When orthorhombic AgCu₂O₄ [Imma, orthorhombic] (-1.5% (010) biaxial strain) is calculated with r2SCAN meta-GGA, the ε_zz (z normal to the (010) plane) is 0.876 %.